Calculated properties

formula, space group, case, functional, result
CuSr2O4, I4/mmm, "(001) surface plane, film 12.1 angstroms in thickness", LDA, theoretical VBM–CBM gap 0.00 eV
GaCr3, Pm-3n, "mercury substitutional on gallium (Hg_Ga), doped with 25% mercury", PBEsol, average DOS within approximately ±0.4 eV of the Fermi level 0.761 states/eV per atom
ReMo2WS8, Pmm2, "phosphorus substitutional on sulfur (P_S) (next to 1 Mo and 2 W), doped with 12.5% phosphorus", LDA (VWN), average DOS within approximately ±0.4 eV of the Fermi level 0.394 states/eV per atom
α-CaH2, -, "(100) surface plane, film 5.9 angstroms in thickness", PBE, EA 2.25 eV